Computed values

Task: estimate the PBE+D4 result for AlGaTeSe (P3m1).
Answer: mh* (harmonic average over directions) 0.177 m₀, isotropic shear modulus μ (Hill approximation) 20.06 GPa, E_Hill 50.09 GPa and max. Γ phonon freq. (computed cell) 418.2 cm-1

Task: estimate the r2SCAN meta-GGA result for HfO₈SiTiZr (P2, No. 3) (remark: doubtful).
Answer: mh* (harmonic average over directions) 2.803 m₀